With r2SCAN, we obtain for AlB2-type lutetium diboride a width of the hyperbolic range of photon energy of 0.00 eV, a redness a* of -2, a least plasma energy over polarisations of 5.68 eV and a plasmonic quality −ε1/ε2 at 633 nm of 0.00.
With r2SCAN, we obtain for ScAu2 (I4/mmm) a logarithmic mean energy of the phonons that couple in r2SCAN of 11.7 meV and a product of λ and the phonons' mean square energy of 50 meV².
Calculations on La2Cd17 (R-3m) with r2SCAN yield a net magnetic moment of 0.0 μB/atom.
Calculations on Ag2HgSnTe4 (I-42m) with HSE06 yield a theoretical band gap of 0.0 eV.